DFT results

With revTPSS, we obtain for rhombohedral Li₃Fe₃PdO₈ (space group R3̄m) (+0.8% equibiaxial strain in (0001)) a magnetization M of 1.00 μ_B/atom.